| Formula | Symmetry | Case | Theory | Remark | Result |
|---|---|---|---|---|---|
| triclinic O3W | P-1 | neutral W monovacancy (site 3 of 4), supercell of 32 atoms | DFT (PBE) | - | average outward displacement of the defect's nearest neighbors -0.356 Å; largest displacement of a host atom 1.844 Å |
| alpha-BrHfN | - | two-dimensional crystal, 2 layers thick | optB88-vdW | - | ionization energy 6.45 eV |
| trigonal Mn3Ni2PtSb3 | P3m1 | neutral O in an interstitial position, supercell of 36 atoms | DFT (PBEsol) | - | N(E) within ~0.4 eV of EF 0.337 states/eV per atom; spin polarisation in the vicinity of the Fermi level 45.24 %; net spin magnetic moment per cell 46.83 Bohr magnetons; highest spin moment of any atom 3.643 Bohr magnetons |
| orthorhombic TiW | Cmmm | (100) face, 6.3 Å thick film | r²SCAN+SOC | doubtful: it includes the strain energy of another functional's geometry | surface energy σ 2.91 J/m² |
| tetragonal Ga2NaZn2 | I4/mmm | (100) face, 5.9 Å thick film | DFT-LDA | - | surface energy σ 0.77 J/m² |
| tetragonal NiRuSi4 | P4/mmm | - | PET-OMat-S (machine-learned potential) | - | mixing energy relative to NiSi2 and RuSi2 in the Fm-3m structure -32.42 meV atom⁻¹ |
| orthorhombic Ga2InP3 | Cmc2_1 | - | DFT (PBE) | - | average nearest-neighbor distance around In (CN = 4) 2.570 Å |
| orthorhombic CLi | Immm | neutral Li monovacancy, -1.2% biaxial (001) strain, 32-atom supercell, Li-rich conditions | PET-OMat-S+D3(BJ) (machine-learned potential) | - | formation energy E_f 3.04 eV |
| orthorhombic C | Fmmm | two-dimensional crystal, 3 layers thick | optB88-vdW | - | cleaving energy 0.49 J/m² |
| HfZr3CN3 | R3m | neutral Hf vacancy, 32-atom cell, from the pure elements | DFT (PBEsol) | - | formation energy E_f 3.58 eV |
| CoCu | Pmmn | (001) surface, 20.1 Å film | DFT (PBEsol) | - | N(E) within ~0.2 eV of EF 0.899 states/eV per atom; spin polarisation in the vicinity of the Fermi level -65.43 %; highest spin moment of any atom 1.653 Bohr magnetons |
| Ge2N2O | Cmc21 | (110) surface, 9.8 Å film | PBE0@PBE | - | calculated lowest direct band-gap energy E_dir 4.392 eV |
| A15 Mo3Pt | - | neutral Pt-on-Mo antisite defect, 32-atom supercell, Pt-rich conditions | SCAN | doubtful: it includes the strain energy of another functional's geometry | formation energy E_f -0.47 eV |
| rhombohedral Li2NbO6Ta | R3 | - | PET-OMat-S (machine-learned potential) | - | Voigt–Reuss–Hill shear modulus 67.68 GPa; modulus of elasticity (Hill average) 169.7 GPa; mixing energy relative to LiNbO3 and LiTaO3 in the R3c structure 2.658 meV atom⁻¹; polycrystalline Poisson's ratio ν (Hill average) 0.254; polycrystalline P-wave velocity 5.933 km/s; isotropic aggregate VS 3.408 km/s |
| orthorhombic C3Ta2V | Immm | (001) face, 13.7 Å thick film | DFT (PBE) | - | N(E) within ~0.2 eV of EF 0.584 states/eV per atom |
| ScCdInO4 | R3m | neutral Cd vacancy, 28-atom cell | DFT (PBEsol) | - | average outward displacement of the defect's nearest neighbors 0.126 Å; largest displacement of a host atom 0.141 Å |